* RbKIn2O2 (Cm): DFT (r2SCAN) EFG V<sub>zz</sub> (Rb) -4.64 ×10²¹ V/m², asymmetry parameter η of the Rb EFG tensor 0.75, Rb NQCC (absolute value) 15.0 MHz, highest NQR transition frequency for Rb 8.17 MHz, EFG V<sub>zz</sub> (K) -1.60 ×10²¹ V/m², asymmetry parameter η of the K EFG tensor 0.30
* SnP<sub>4</sub>O<sub>11</sub> (Cmce): DFT (r2SCAN) tin 5s occupation number per atom 1.8, centroid of the occupied Sn 5s PDOS (E<sub>VBM</sub> = 0) -2.49 eV, tin 5p occupation number per atom 0.9, centroid of the occupied Sn 5p PDOS (E<sub>VBM</sub> = 0) -4.48 eV, phosphorus 3p occupation number per atom 1.1, centroid of the occupied P 3p PDOS (E<sub>VBM</sub> = 0) -6.75 eV
* Ni<sub>4</sub>Rh<sub>3</sub>Cu (I4/mmm): DFT (r2SCAN) average Bader charge of Ni 0.15 e, average Bader charge of Rh -0.23 e, average Bader charge of Cu 0.10 e
* VMnRu (P3m1): DFT (r2SCAN) ρλ product along the least favorable axis 24.8 ×10⁻¹⁶ Ω m², degree of transport spin polarisation 4 %